First-principles data

## cubic GaP in F-43m, perfect 60° dislocation, Burgers vector 1/2⟨110⟩, line along ⟨110⟩, glide plane (111), core structure: glide set, with a 5/7 ring and a single period, dipole array with cores 19 Å apart
dielectric-dependent r²SCAN hybrid on r²SCAN geometries results
remark: the same calculation in HSE06 missed its lab check
HOMO position above bulk Ev, both cores considered, bulk bandgap 2.35 eV: 0.27 eV
energy of the lowest empty state with respect to the top of the bulk valence band, taken over both cores, at a bulk energy gap of 2.35 eV: 1.60 eV

## polar dissociation of an isolated CrO2H2 molecule by electron impact to isomerized CrO2H⁺ and H⁻
ωB97M-V//ωB97X-D3(BJ) results
remark: not checked against measurements; unsure, as CCSD(T) disagrees; the double hybrid and the other functionals disagree
thermochemical threshold Eth(0 K): 8.39 eV

## gaseous ReO3, name: rhenium trioxide
binary-encounter-Bethe (BEB) theory on Hartree-Fock orbitals with an ωB97M-V threshold results
remark: not checked against measurements; its ionization threshold is unsure; Hartree-Fock's electronic state may differ from DFT's
total electron-impact ionization cross section at 100 eV: 7.22 Å²
total electron-impact ionization cross section at 200 eV: 6.37 Å²
total electron-impact ionization cross section at 500 eV: 4.07 Å²
total electron-impact ionization cross section at 1000 eV: 2.56 Å²

## hexagonal Co in P6_3/mmc, N diffusing interstitially, ferromagnetic, along the fastest direction, in the (001) plane, NH3 and H2 partial pressures of 1 bar each, assuming a dilute solution and no compound formation
RPBE + harmonic transition-state theory results
remark: this method missed its lab check on diffusivities
log10 permeability in atoms/(m·s) at 100 °C: -11.2
log10 permeability in atoms/(m·s) at 400 °C: 4.5
log10 permeability in atoms/(m·s) at 800 °C: 11.9

## SiCl2OCH(CH3)2* → CH3CH(CH3)O* + SiCl2* on Si-terminated C54-TiSi2(111)
harmonic transition-state theory on r²SCAN+rVV10//rev-vdW-DF2 results
remark: the same calculation in rev-vdW-DF2 missed its lab check on barriers
decadic logarithm of the forward rate coefficient in s⁻¹ at 200 °C: 5.8
decadic logarithm of the forward rate coefficient in s⁻¹ at 300 °C: 7.1
decadic logarithm of the forward rate coefficient in s⁻¹ at 400 °C: 8.0
log10 of the backward rate constant in site⁻¹ s⁻¹ at 300 °C and unit coverages: 10.4

## cubic AlRh in Pm-3m, randomly placed Al atoms on Rh sites, Rh-site fraction 12%, overall site fraction 6.1/100, no phonons, direction-averaged
PBEsol + Kubo-Greenwood results
remark: not checked against measurements
residual (zero-temperature) resistivity: 95.6 uOhm cm
residual resistivity per unit defect concentration: 16 μΩ cm per % of sites

## dissociative electron ionisation of an isolated BrF5 molecule giving neutral BrF4, F⁺ and 2 outgoing electrons
ωB97M-V//ωB97X-D3(BJ) results
remark: not checked against measurements
thermochemical threshold Eth(0 K): 19.83 eV

## the reaction Al(CH3CH(CH2)CH3)3* + Co(tmeda)Cl2* → Al(CH3CH(CH2)CH3)3Cl* + Co(tmeda)Cl* on Al/Co-terminated CoAl(110), tmeda: tetramethylethylenediamine
harmonic transition-state theory on RPBE//rev-vdW-DF2 results
remark: may include the slab's own magnetism; only an estimate, as no saddle converged
log10 of the site-normalized forward rate constant in s⁻¹ at unit coverages, 200 °C: -2.8
log10 of the site-normalized forward rate constant in s⁻¹ at unit coverages, 300 °C: -0.7
log10 of the site-normalized forward rate constant in s⁻¹ at unit coverages, 400 °C: 0.7

## gaseous Fe(dmp)3, dmp: 3-dimethylaminopropyl
PBE0-D3(BJ) results
remark: a ground state's spin is unsure
dipole moment: 2.86 D
E(HOMO): -5.05 eV
calculated E_gap (HOMO-LUMO): 4.74 eV
ZPE: 1322.7 kJ mol⁻¹
standard molar entropy at 298 K: 673 J/(mol K)
harmonic wavenumber of the most intense infrared absorption: 3006 1/cm

## O⁺ + Be + 2e⁻ channel in the electron ionization of gas-phase BeO
B2GP-PLYP-D3(BJ)//ωB97X-D3(BJ) results
remark: not checked against measurements
thermochemical threshold Eth(0 K): 18.20 eV

## 4H-SiC, complex formed by an O substitutional on C and a B substitutional on C, 4H polytype, charge +1, Cs symmetry, local vibrational mode: the only one, mainly a stretch of Si-B
HSE06 at r²SCAN's lattice results
remark: may lie within the host's longitudinal optical band
vibrational frequency in the harmonic approximation: 986 1/cm

## SiF3CH3 adsorbed on Ni-terminated δ-Ni2Si(100) (axes b < a < c)
optB88-vdW//rev-vdW-DF2 results
remark: the same calculation in rev-vdW-DF2 missed its lab check on binding energies
harmonic free energy of adsorption at 10 Pa and 200 °C: 0.66 eV
harmonic free energy of adsorption at 10 Pa and 300 °C: 0.89 eV
harmonic free energy of adsorption at 10 Pa and 400 °C: 1.11 eV

## O-site vacancy at the (100)-plane 180° domain wall in Pca2₁ orthorhombic HfO2, same tetragonal distortion in both domains, no polar-layer offset, q = 0, defect at nonpolar parent coordinates (0.25, 0.25, 0.25), 4-coordinate O site, 51 Å² of DW per defect, DW motion without O leaving its cation tetrahedron
LDA on r²SCAN+rVV10 geometries results
remark: not checked against measurements; the fixed cell favours places midway through a step; depends on the cell's width
activation energy for the domain wall to step through the defect (easier direction): 0.270 eV
barrier to the wall stepping through the defect in the less favourable direction: 0.309 eV
overall energy barrier for the domain wall to pass the defect, easier direction: 0.370 eV
ΔE_barrier for the DW to pass the defect, overall, harder direction: 0.413 eV

## α-cristobalite SiO2(101) surface with a single-silanol density of 4.9 nm⁻², reaction O-H* + SiMe3(NC4H8) → O-SiMe2(NC4H8)* + CH4 (first ligand exchange), surface cell area 1.63 nm²
r²SCAN+rVV10 results
remark: this method missed its lab check on barriers
surface reaction barrier from the adsorbed reactant, E_act: 1.90 eV
transition-state energy relative to the separated reactants: 0.84 eV
Eb,rev referenced to the adsorbed products: 2.86 eV

## CaTiO3 (perovskite), pseudomorphic (110) layer, equibiaxial strain 0%, crystal symmetry P-1
r²SCAN+rVV10 results
remark: not checked against measurements
strain energy with respect to the stress-free structure: 2.5 meV per formula unit
½(σ11 + σ22) in the film plane (positive when tensile): -0.1 GPa

## diamond cubic Si in Fd-3m, Co at a substitutional site, charge -1, spin 1, about Cs symmetry, nucleus: Si with 1 Co at 2.33 Å and 3 Si at 2.34 to 2.37 Å, 2.33 Å from the atom with the most spin
PBEsol on HSE06 geometries results
spin density integrated over the atom's Voronoi cell: 0.038 electrons